Ag<sub>2</sub>HgSiS<sub>4</sub> (space group I-42m), F atom occupying a S lattice site (F<sub>S</sub>), growth conditions giving the lowest defect formation energy | r²SCAN with HSE06 band edges | E<sub>form</sub> (E<sub>F</sub> at midgap): 0.64 eV
AgMg2InS4 (space group I-42m), Ag on Mg's site | r²SCAN with HSE06 band edges | ε(0/1-) − E<sub>v</sub>: 1.15 eV | E<sub>c</sub> − ε(0/1-): 1.67 eV
BaYAgSe<sub>3</sub> (space group Cmcm), Ba antisite on the Y site (Ba<sub>Y</sub>) | HSE06 | ε(0/1-) − E<sub>v</sub>: 0.03 eV | E<sub>c</sub> − ε(0/1-): 2.04 eV
Ba2CrNbO6 (space group P63/mmc), (10-10) surface, ending in 2 O over half a plane of Ba2Cr4O2 and 4 O, from the bulk band edges | r²SCAN+U | valence band maximum below the vacuum level: 4.44 eV
In<sub>2</sub>Te<sub>5</sub>(II), (001) facet, terminated by Te over Te and In | r²SCAN+rVV10 | calculated surface band gap: 1.01 eV
SrCuScSe<sub>3</sub> (space group P2<sub>1</sub>/m), La atom occupying a Sr lattice site (La<sub>Sr</sub>) | HSE06 | ε(1+/0) − E<sub>v</sub>: 1.27 eV | E<sub>c</sub> − ε(1+/0): 0.03 eV
Y<sub>11</sub>Ni<sub>4</sub>In<sub>9</sub> (space group Cmmm), (100) facet, terminated by 2 In (out of Ni<sub>2</sub>In<sub>2</sub>) over half a layer of Y, Y, 2 Ni (out of Ni<sub>2</sub>In<sub>2</sub>) and 2 In | r²SCAN | surface energy σ: 1.27 J/m^2
BaLa<sub>2</sub>Cr<sub>2</sub>TiO<sub>9</sub> (space group Cmmm), (110) facet, terminated by half a layer of BaO over CrO<sub>2</sub> | r²SCAN+U | Cr magnetic moment (topmost sites, within atomic spheres): 2.20 μ_B